Simulation summary

1. formation of CH₃Si(CH₃)₂SiCl₂CH₃ from Si(CH₃)₄ and SiCl₂ via gas-phase insertion: transition-state theory with Eckart tunneling on r2SCAN-D4//ωB97X-D3(BJ) (remark: the same calculation in ωB97M-V missed its lab check on rates; may be far slower at low pressure) log10 of the rate constant in cm³ molecule⁻¹ s⁻¹ (100 °C, high-pressure limit) -27.4, log10 of the rate constant in cm³ molecule⁻¹ s⁻¹ (200 °C, high-pressure limit) -24.8, log10 of the rate constant in cm³ molecule⁻¹ s⁻¹ (300 °C, high-pressure limit) -23.0, log10 of the rate constant in cm³ molecule⁻¹ s⁻¹ (400 °C, high-pressure limit) -21.8
2. gas-phase protolytic ligand exchange between PtF₆ and CH₃C(O)OH forming Pt(CH₃C(O)O)F₅ and HF: transition-state theory with Eckart tunneling on PBE0-D3(BJ)//ωB97X-D3(BJ) (remark: the same calculation in ωB97M-V missed its lab check on rates; overstated, as the saddle lies below the reactants; strong spin-orbit coupling is left out) log10 of the rate constant in cm³ molecule⁻¹ s⁻¹ (100 °C, high-pressure limit) -14.7, log10 of the rate constant in cm³ molecule⁻¹ s⁻¹ (200 °C, high-pressure limit) -14.2, log10 of the rate constant in cm³ molecule⁻¹ s⁻¹ (300 °C, high-pressure limit) -13.9, log10 of the rate constant in cm³ molecule⁻¹ s⁻¹ (400 °C, high-pressure limit) -13.6
3. gas-phase oxidative addition of GeH₄ to CuCl to form CuH(GeH₃)Cl: transition-state theory with Eckart tunneling on PW6B95-D3(BJ)//ωB97X-D3(BJ) (remark: the same calculation in ωB97M-V missed its lab check on rates; needs a change of spin, so may be far slower; may be far slower at low pressure; a path in another spin may be far faster) log10 of the rate constant in cm³ molecule⁻¹ s⁻¹ (100 °C, triplet path, high-pressure limit) -44.0, log10 of the rate constant in cm³ molecule⁻¹ s⁻¹ (200 °C, triplet path, high-pressure limit) -37.0, log10 of the rate constant in cm³ molecule⁻¹ s⁻¹ (300 °C, triplet path, high-pressure limit) -32.3, log10 of the rate constant in cm³ molecule⁻¹ s⁻¹ (400 °C, triplet path, high-pressure limit) -29.0
4. gas-phase reaction (MeCp)PtMe3 + HBr → Pt(CH₃)₃Br + MeCpH, MeCpH: 1-methylcyclopentadiene: transition-state theory with Eckart tunneling on PBE0-D3(BJ)//ωB97X-D3(BJ) (remark: the same calculation in ωB97M-V missed its lab check on rates) log10 of the rate constant in cm³ molecule⁻¹ s⁻¹ (100 °C, high-pressure limit) -22.3, log10 of the rate constant in cm³ molecule⁻¹ s⁻¹ (200 °C, high-pressure limit) -20.5, log10 of the rate constant in cm³ molecule⁻¹ s⁻¹ (300 °C, high-pressure limit) -19.3, log10 of the rate constant in cm³ molecule⁻¹ s⁻¹ (400 °C, high-pressure limit) -18.4
5. reaction of Ti(CH₃O)₃Cl with CH₃OH to form Ti(CH₃O)₄ and HCl in the gas phase: transition-state theory with Eckart tunneling on ωB97M-V//ωB97X-D3(BJ) (remark: this method missed its lab check on rates) log10 of the rate constant in cm³ molecule⁻¹ s⁻¹ (100 °C, high-pressure limit) -16.0, log10 of the rate constant in cm³ molecule⁻¹ s⁻¹ (200 °C, high-pressure limit) -15.6, log10 of the rate constant in cm³ molecule⁻¹ s⁻¹ (300 °C, high-pressure limit) -15.3, log10 of the rate constant in cm³ molecule⁻¹ s⁻¹ (400 °C, high-pressure limit) -15.1
6. reaction of In(CH₃)₂I with HI to form In(CH₃)I₂ and CH₄ in the gas phase: transition-state theory with Eckart tunneling on ωB97M-V//ωB97X-D3(BJ) (remark: this method missed its lab check on rates) log10 of the rate constant in cm³ molecule⁻¹ s⁻¹ (100 °C, high-pressure limit) -18.9, log10 of the rate constant in cm³ molecule⁻¹ s⁻¹ (200 °C, high-pressure limit) -17.7, log10 of the rate constant in cm³ molecule⁻¹ s⁻¹ (300 °C, high-pressure limit) -16.9, log10 of the rate constant in cm³ molecule⁻¹ s⁻¹ (400 °C, high-pressure limit) -16.3
7. the gas-phase ligand exchange Pt(CH3)F5 + Al(CH3)3 → Pt(CH3)2F4 + Al(CH3)2F: transition-state theory with Eckart tunneling on PW6B95-D3(BJ)//ωB97X-D3(BJ) (remark: not checked against measurements; in ωB97M-V at 300 °C it's limited by collisions, so only an upper bound; a species has a lower, rearranged form; a lower saddle may exist; needs a change of spin, so may be far slower; overstated, as the saddle lies below the reactants; the pair may be trapped as a complex; a path in another spin may be far faster; strong spin-orbit coupling is left out; a species is a high-lying triplet, not what would really form) log10 of the rate constant in cm³ molecule⁻¹ s⁻¹ (100 °C, triplet path, high-pressure limit) -9.5, log10 of the rate constant in cm³ molecule⁻¹ s⁻¹ (200 °C, triplet path, high-pressure limit) -9.5, log10 of the rate constant in cm³ molecule⁻¹ s⁻¹ (300 °C, triplet path, high-pressure limit) -9.4, log10 of the rate constant in cm³ molecule⁻¹ s⁻¹ (400 °C, triplet path, high-pressure limit) -9.4
8. reaction of TaHI₄ with H₂ to form TaH₂I₃ and HI in the gas phase: transition-state theory with Eckart tunneling on PW6B95-D3(BJ)//ωB97X-D3(BJ) (remark: the same calculation in ωB97M-V missed its lab check on rates) log10 of the rate constant in cm³ molecule⁻¹ s⁻¹ (100 °C, high-pressure limit) -29.5, log10 of the rate constant in cm³ molecule⁻¹ s⁻¹ (200 °C, high-pressure limit) -25.7, log10 of the rate constant in cm³ molecule⁻¹ s⁻¹ (300 °C, high-pressure limit) -23.1, log10 of the rate constant in cm³ molecule⁻¹ s⁻¹ (400 °C, high-pressure limit) -21.4
9. gas-phase reaction Hf(MeCp)2(CH3)2 + cyclo[NHSiH2NHSiH2] → Hf(NHSiH2NHSiH2CH3)(MeCp)2(CH3), second reactant: a molecular model of a silazane ring of two Si; surface modeled: silicon nitride: transition-state theory with Eckart tunneling on r2SCAN-D4//ωB97X-D3(BJ) (remark: not checked against measurements; a structure keeps a stray imaginary mode) log10 of the rate constant in cm³ molecule⁻¹ s⁻¹ (100 °C, high-pressure limit) -25.5, log10 of the rate constant in cm³ molecule⁻¹ s⁻¹ (200 °C, high-pressure limit) -23.8, log10 of the rate constant in cm³ molecule⁻¹ s⁻¹ (300 °C, high-pressure limit) -22.7, log10 of the rate constant in cm³ molecule⁻¹ s⁻¹ (400 °C, high-pressure limit) -21.9
10. formation of WO₂(GeH₂Cl)Cl from WO₂Cl₂ and GeH₂ via gas-phase insertion: transition-state theory with Eckart tunneling on PBE0-D3(BJ)//ωB97X-D3(BJ) (remark: the same calculation in ωB97M-V missed its lab check on rates; in ωB97M-V at 300 °C it's limited by collisions, so only an upper bound; overstated, as the saddle lies below the reactants; may be far slower at low pressure) log10 of the rate constant in cm³ molecule⁻¹ s⁻¹ (100 °C, high-pressure limit) -9.5, log10 of the rate constant in cm³ molecule⁻¹ s⁻¹ (200 °C, high-pressure limit) -9.5, log10 of the rate constant in cm³ molecule⁻¹ s⁻¹ (300 °C, high-pressure limit) -9.4, log10 of the rate constant in cm³ molecule⁻¹ s⁻¹ (400 °C, high-pressure limit) -9.4
11. gas-phase protolytic ligand exchange between VCl₄ and (CH₃)₃CNH₂ forming V((CH₃)₃CNH)Cl₃ and HCl: transition-state theory with Eckart tunneling on PBE0-D3(BJ)//ωB97X-D3(BJ) (remark: the same calculation in ωB97M-V missed its lab check on rates) log10 of the rate constant in cm³ molecule⁻¹ s⁻¹ (100 °C, high-pressure limit) -18.4, log10 of the rate constant in cm³ molecule⁻¹ s⁻¹ (200 °C, high-pressure limit) -17.7, log10 of the rate constant in cm³ molecule⁻¹ s⁻¹ (300 °C, high-pressure limit) -17.2, log10 of the rate constant in cm³ molecule⁻¹ s⁻¹ (400 °C, high-pressure limit) -16.8
12. abstraction reaction Ga(C₂H₅)₃ + O → Ga(C₂H₄)(C₂H₅)₂ + OH in the gas phase: transition-state theory with Eckart tunneling on ωB97M-V//ωB97X-D3(BJ) (remark: in ωB97M-V at 300 °C it's limited by collisions, so only an upper bound; overstated, as the saddle lies below the reactants; the pair may be trapped as a complex) log10 of the rate constant in cm³ molecule⁻¹ s⁻¹ (100 °C, high-pressure limit) -9.2, log10 of the rate constant in cm³ molecule⁻¹ s⁻¹ (200 °C, high-pressure limit) -9.2, log10 of the rate constant in cm³ molecule⁻¹ s⁻¹ (300 °C, high-pressure limit) -9.1, log10 of the rate constant in cm³ molecule⁻¹ s⁻¹ (400 °C, high-pressure limit) -9.1
13. gas-phase protolysis Ir(CH2CHCHCH2)Cp + HI → Ir(CH2CHCHCH2)I + CpH: transition-state theory with Eckart tunneling on ωB97M-V//ωB97X-D3(BJ) (remark: this method missed its lab check on rates) log10 of the rate constant in cm³ molecule⁻¹ s⁻¹ (100 °C, high-pressure limit) -28.2, log10 of the rate constant in cm³ molecule⁻¹ s⁻¹ (200 °C, high-pressure limit) -25.1, log10 of the rate constant in cm³ molecule⁻¹ s⁻¹ (300 °C, high-pressure limit) -23.0, log10 of the rate constant in cm³ molecule⁻¹ s⁻¹ (400 °C, high-pressure limit) -21.6
14. vapor-phase ligand metathesis of RuCl₂(CO)₃ with Al(CH₃)₃ giving Ru(CH₃)Cl(CO)₃ and Al(CH₃)₂Cl: transition-state theory with Eckart tunneling on PBE0-D3(BJ)//ωB97X-D3(BJ) (ωB97X-V for some structures) (remark: not checked against measurements; in ωB97M-V at 300 °C it's limited by collisions, so only an upper bound; overstated, as the saddle lies below the reactants; the pair may be trapped as a complex) log10 of the rate constant in cm³ molecule⁻¹ s⁻¹ (100 °C, high-pressure limit) -9.5, log10 of the rate constant in cm³ molecule⁻¹ s⁻¹ (200 °C, high-pressure limit) -9.5, log10 of the rate constant in cm³ molecule⁻¹ s⁻¹ (300 °C, high-pressure limit) -9.4, log10 of the rate constant in cm³ molecule⁻¹ s⁻¹ (400 °C, high-pressure limit) -9.5
15. the gas-phase abstraction Si(CH3)4 + H → Si(CH2)(CH3)3 + H2: transition-state theory with Eckart tunneling on r2SCAN-D4//ωB97X-D3(BJ) log10 of the rate constant in cm³ molecule⁻¹ s⁻¹ (100 °C, high-pressure limit) -11.0, log10 of the rate constant in cm³ molecule⁻¹ s⁻¹ (200 °C, high-pressure limit) -10.7, log10 of the rate constant in cm³ molecule⁻¹ s⁻¹ (300 °C, high-pressure limit) -10.6, log10 of the rate constant in cm³ molecule⁻¹ s⁻¹ (400 °C, high-pressure limit) -10.4
16. the gas-phase ligand exchange SiH2(CH3)2 + AlH3 → SiH3CH3 + AlH2(CH3): transition-state theory with Eckart tunneling on PW6B95-D3(BJ)//ωB97X-D3(BJ) (remark: not checked against measurements) log10 of the rate constant in cm³ molecule⁻¹ s⁻¹ (100 °C, high-pressure limit) -24.3, log10 of the rate constant in cm³ molecule⁻¹ s⁻¹ (200 °C, high-pressure limit) -22.0, log10 of the rate constant in cm³ molecule⁻¹ s⁻¹ (300 °C, high-pressure limit) -20.5, log10 of the rate constant in cm³ molecule⁻¹ s⁻¹ (400 °C, high-pressure limit) -19.4